Calculated properties

Y₂ScGaAl₂N₆ (space group C2) | GGA-PBEsol | theoretical density: 5.332 g/cm^3 | average distance from each atom to its closest neighbor: 2.101 Å | a: 5.548 Å | b: 9.393 Å | cell length c: 5.550 Å | angle β between the conventional lattice vectors a and c: 112.0 degrees
ordered Si₀.₂₅Ge₀.₇₅O₂ (space group P3m1) | GGA-PBE | theoretical density: 2.551 g/cm^3 | average distance from each atom to its closest neighbor: 1.682 Å | a: 5.557 Å | cell length c: 9.101 Å | average bond length from Si to its 4 closest atoms: 1.628 Å | average bond length from Ge to its 4 closest atoms: 1.729 Å
ordered Sn₀.₁₂₅Si₀.₃₇₅Ge₀.₅ (space group P4̄3m) | GGA-PBE | theoretical density: 4.314 g/cm^3 | average distance from each atom to its closest neighbor: 2.472 Å | a: 5.748 Å | average bond length from Sn to its 4 closest atoms: 2.604 Å | average bond length from Si to its 4 closest atoms: 2.453 Å
YIn₃N₄ (space group Cmmm) | GGA-PBE | theoretical density: 7.536 g/cm^3 | average distance from each atom to its closest neighbor: 2.350 Å | a: 6.705 Å | b: 9.457 Å | cell length c: 3.401 Å | average bond length from In to its 6 closest atoms: 2.374 Å
Mo2WC3 (space group R32) | GGA-PBE | theoretical density: 10.94 g/cm^3 | average distance from each atom to its closest neighbor: 2.197 Å | a: 5.050 Å | cell length c: 8.493 Å | average bond length from W to its 6 closest atoms: 2.196 Å | average bond length from Mo to its 6 closest atoms: 2.201 Å
Zn₂Sc₃GaO₈ (space group R3̄m) | GGA-PBE | theoretical density: 4.644 g/cm^3 | average distance from each atom to its closest neighbor: 2.043 Å | a: 6.209 Å | cell length c: 14.89 Å | average bond length from Ga to its 6 closest atoms: 2.057 Å | average bond length from Sc to its 6 closest atoms: 2.113 Å
RuRhAl₂ (space group P4/mmm) | r²SCAN | theoretical density: 8.118 g/cm^3 | average distance from each atom to its closest neighbor: 2.578 Å | average bond length from Rh to its 8 closest atoms: 2.578 Å | average bond length from Ru to its 8 closest atoms: 2.578 Å
HfW₃O₈ (space group Pmmm) | GGA-PBEsol | theoretical density: 10.41 g/cm^3 | average distance from each atom to its closest neighbor: 1.993 Å | a: 2.807 Å | b: 6.942 Å | cell length c: 7.027 Å | average bond length from W to its 6 closest atoms: 2.026 Å
YScAl₂O₆ (space group Imm2) | r²SCAN | theoretical density: 4.805 g/cm^3 | average distance from each atom to its closest neighbor: 1.934 Å | a: 5.173 Å | b: 7.380 Å | cell length c: 5.138 Å | average bond length from Y to its 5 closest atoms: 2.291 Å
Si₂CSn (space group Cm) | r²SCAN | theoretical density: 4.355 g/cm^3 | average distance from each atom to its closest neighbor: 2.067 Å | a: 14.03 Å | b: 3.522 Å | cell length c: 6.485 Å | angle β between the conventional lattice vectors a and c: 117.1 degrees
Ge₂BiSbTe₅ (space group Cm) | GGA-PBEsol | theoretical density: 6.708 g/cm^3 | average distance from each atom to its closest neighbor: 2.865 Å | a: 13.45 Å | b: 6.058 Å | cell length c: 9.515 Å | angle β between the conventional lattice vectors a and c: 134.6 degrees
NbW₃Se₇S (space group Pm) | r2SCAN+D3(BJ) | theoretical density: 8.207 g/cm^3 | average distance from each atom to its closest neighbor: 2.537 Å | a: 5.948 Å | b: 3.310 Å | cell length c: 12.67 Å | angle β between the conventional lattice vectors a and c: 94.27 degrees
ordered Mg₀.₅Zn₀.₅O (space group P4/mmm) | GGA-PBEsol | theoretical density: 5.283 g/cm^3 | average distance from each atom to its closest neighbor: 2.119 Å | average bond length from Zn to its 6 closest atoms: 2.122 Å | average bond length from Mg to its 6 closest atoms: 2.122 Å
ordered Mg₀.₇₅Zn₀.₂₅S (space group Cmmm) | GGA-PBEsol | theoretical density: 3.256 g/cm^3 | average distance from each atom to its closest neighbor: 2.556 Å | a: 7.264 Å | b: 10.30 Å | cell length c: 3.635 Å | average bond length from S to its 6 closest atoms: 2.571 Å
Hf₃ZrSeS₃Te₄ (space group Cm) | PBE+D3(BJ) | theoretical density: 7.041 g/cm^3 | average distance from each atom to its closest neighbor: 2.658 Å | a: 26.19 Å | b: 3.731 Å | cell length c: 6.494 Å | angle β between the conventional lattice vectors a and c: 102.7 degrees
ScGa₂Al₃N₆ (space group C2/m) | GGA-PBE | theoretical density: 5.141 g/cm^3 | average distance from each atom to its closest neighbor: 2.052 Å | a: 5.152 Å | b: 8.943 Å | cell length c: 5.184 Å | angle β between the conventional lattice vectors a and c: 109.1 degrees
FeCo₂O₄ spinel | GGA-PBEsol | theoretical density: 6.034 g/cm^3 | average distance from each atom to its closest neighbor: 1.919 Å | a: 8.059 Å | average bond length from Co to its 6 closest atoms: 1.918 Å [measured: a = 8.25 Å (spinel)]
RhSb₂Se₈ (space group P1̄) | GGA-PBEsol | theoretical density: 6.335 g/cm^3 | average distance from each atom to its closest neighbor: 2.532 Å | a: 6.233 Å | b: 6.267 Å | cell length c: 6.595 Å | average bond length from Rh to its 6 closest atoms: 2.494 Å
SbAsTa₂O₈ (space group Pnn2) | GGA-PBE | theoretical density: 6.824 g/cm^3 | average distance from each atom to its closest neighbor: 1.916 Å | a: 5.577 Å | b: 11.90 Å | cell length c: 5.036 Å | average bond length from As to its 2 closest atoms: 1.829 Å
ordered Al₀.₇₅In₀.₂₅P (space group P4̄3m) | GGA-PBE | theoretical density: 3.003 g/cm^3 | average distance from each atom to its closest neighbor: 2.414 Å | a: 5.612 Å | average bond length from In to its 4 closest atoms: 2.540 Å | average bond length from Al to its 4 closest atoms: 2.396 Å
Eu3Zn6AsP5 (space group P31m) | GGA-PBEsol | theoretical density: 6.240 g/cm^3 | average distance from each atom to its closest neighbor: 2.519 Å | a: 7.003 Å | cell length c: 6.755 Å | average bond length from P to its 4 closest atoms: 2.436 Å | average bond length from As to its 4 closest atoms: 2.512 Å
ordered Ta₀.₅Nb₀.₅P (space group Pc) | GGA-PBEsol | theoretical density: 8.993 g/cm^3 | average distance from each atom to its closest neighbor: 2.513 Å | a: 4.688 Å | b: 4.688 Å | cell length c: 6.110 Å | angle β between the conventional lattice vectors a and c: 112.6 degrees
YTaMo3W (space group R3m) | GGA-PBEsol | theoretical density: 11.46 g/cm^3 | average distance from each atom to its closest neighbor: 2.816 Å | a: 5.324 Å | cell length c: 13.13 Å | average bond length from W to its 6 closest atoms: 2.675 Å | average bond length from Mo to its 6 closest atoms: 2.666 Å
Ba3ZrSn2O9 (space group P-3m1) | GGA-PBEsol | theoretical density: 6.899 g/cm^3 | average distance from each atom to its closest neighbor: 2.235 Å | a: 5.855 Å | cell length c: 7.172 Å | average bond length from Sn to its 6 closest atoms: 2.066 Å | average bond length from Zr to its 6 closest atoms: 2.078 Å